Compound  Case  Method  Remark  Isotropic ¹⁷O hyperfine coupling [MHz]  Principal ¹⁷O hyperfine value (smallest in size) [MHz]  Principal ¹⁷O hyperfine value (middle in size) [MHz]  Principal ¹⁷O hyperfine value (largest in size) [MHz]
a-InGaZnO<sub>4</sub>  O atom (neighbours Ga at 1.81 Å (which has 4 O), In at 2.07 Å (5 O), In at 2.11 Å (5 O); 3.23 Å from the defect) at an O vacancy (charge +1; the missing O was bonded to 2 In and 1 Ga; nearest metals In at 1.9 Å, In at 2.0 Å, Ga at 2.6 Å, Ga at 2.7 Å and In at 3.5 Å)  DFT (r2SCAN)  not checked against measurements; a learned potential made the glass  -34.0  -23.1  -23.3  -55.5